First-principles data

alpha-Al<sub>2</sub>O<sub>3</sub> (R-3c), (V<sub>Al</sub>–Ge<sub>Al</sub>) defect complex, charge 0, spin 1, about C1 symmetry, nucleus: Al with 6 O at 1.79 to 2.04 Å, 1.94 Å from the atom with the most spin, mean of 2 alike / HSE06 hybrid DFT (remark: the ground state is unsure; the isotropic part lacks core polarization) / smallest-magnitude principal value of the ²⁷Al hyperfine tensor -6.61 MHz / intermediate-magnitude principal value of the ²⁷Al hyperfine tensor -8.53 MHz / principal ²⁷Al hyperfine coupling of largest magnitude -8.75 MHz